First-principles data

Cs2Mg(SCN)4·2H2O (C2/c); r2SCAN+rVV10; elastic modulus c44 5.9 GPa; elastic modulus c55 12.5 GPa; elastic modulus c66 5.3 GPa; elastic modulus c15 6.0 GPa; elastic modulus c25 -0.9 GPa; elastic modulus c35 -3.2 GPa
BaWO3(SeO3) (P21/c); DFT-r2SCAN; elastic modulus c46 -3.9 GPa
La₂Ag₂Al (C2/m, no. 12); DFT-r2SCAN; elastic modulus c44 15.8 GPa; elastic modulus c55 12.0 GPa; elastic modulus c66 9.6 GPa; elastic modulus c15 -2.3 GPa; elastic modulus c25 1.7 GPa; elastic modulus c35 0.6 GPa
Ag5BiSe5 (C2/m); DFT-r2SCAN; elastic modulus c11 56.5 GPa; elastic modulus c12 20.3 GPa; elastic modulus c13 33.6 GPa; elastic modulus c22 126 GPa; elastic modulus c23 28.5 GPa; elastic modulus c33 83.1 GPa
double perovskite Y₂NiMnO₆; r2SCAN+U; elastic modulus c44 117 GPa; elastic modulus c55 88.1 GPa; elastic modulus c66 98.7 GPa; elastic modulus c15 -0.3 GPa; elastic modulus c25 -6.5 GPa; elastic modulus c35 11.7 GPa
VRu₂Zn (P4/mmm, no. 123); DFT-r2SCAN; elastic modulus c11 372 GPa; elastic modulus c12 181 GPa; elastic modulus c13 190 GPa; elastic modulus c33 294 GPa; elastic modulus c44 97.9 GPa; elastic modulus c66 132 GPa
Ni₄InSe₈ (F4̄3m, no. 216); DFT-r2SCAN; elastic modulus c11 79.3 GPa; elastic modulus c12 51.0 GPa; elastic modulus c44 33.7 GPa
C₄H₁₃Na₅O₁₆P₂ (C2/c, no. 15); r2SCAN+rVV10; elastic modulus c44 20.0 GPa; elastic modulus c55 17.5 GPa; elastic modulus c66 6.2 GPa; elastic modulus c15 -3.9 GPa; elastic modulus c25 1.0 GPa; elastic modulus c35 0.9 GPa
Sr(OH)Br (C2/m, no. 12); DFT-r2SCAN; elastic modulus c46 1.0 GPa
Ba₂MoO₅ (I4mm, no. 107); DFT-r2SCAN (remark: elastically unstable); elastic modulus c11 89.6 GPa; elastic modulus c12 31.4 GPa; elastic modulus c13 19.4 GPa; elastic modulus c33 45.5 GPa; elastic modulus c44 12.1 GPa; elastic modulus c66 -9.3 GPa
Rh2CrSn (I4/mmm); DFT-r2SCAN; elastic modulus c11 281 GPa; elastic modulus c12 113 GPa; elastic modulus c13 158 GPa; elastic modulus c33 279 GPa; elastic modulus c44 116 GPa; elastic modulus c66 119 GPa
parakeldyshite (Na₂ZrSi₂O₇); DFT-r2SCAN; elastic modulus c44 44.1 GPa; elastic modulus c55 44.9 GPa; elastic modulus c66 61.5 GPa; elastic modulus c14 -25.2 GPa; elastic modulus c15 15.1 GPa; elastic modulus c16 10.5 GPa
Zr₆MoZn (I4/mmm, no. 139); DFT-r2SCAN; elastic modulus c11 164 GPa; elastic modulus c12 77.8 GPa; elastic modulus c13 84.3 GPa; elastic modulus c33 146 GPa; elastic modulus c44 56.4 GPa; elastic modulus c66 45.6 GPa
Ba₃Ca₄Au₄ (Immm, no. 71); DFT-r2SCAN; elastic modulus c11 42.4 GPa; elastic modulus c12 24.1 GPa; elastic modulus c13 27.5 GPa; elastic modulus c22 43.3 GPa; elastic modulus c23 24.5 GPa; elastic modulus c33 40.3 GPa
Ti₂Co₂PdAl₅ (P4/mbm, no. 127); DFT-r2SCAN; elastic modulus c11 185 GPa; elastic modulus c12 157 GPa; elastic modulus c13 97.7 GPa; elastic modulus c33 268 GPa; elastic modulus c44 100 GPa; elastic modulus c66 80.6 GPa
CuGaGeS4 (I-4); DFT-r2SCAN; elastic modulus c16 0.9 GPa